Simulation summary

cubic AlLiCs2H6 (Fm-3m, No. 225), on the lattice of Rb2LiAlH6 by GGA-PBEsol → onset of strong absorption (10 per μm) 4.386 eV, reflectance at 589 nm 15.24 %, refractive index at 589 nm 2.280, extinction coefficient at 589 nm 0.000, refractive index at 193 nm 1.317, extinction coefficient at 193 nm 1.457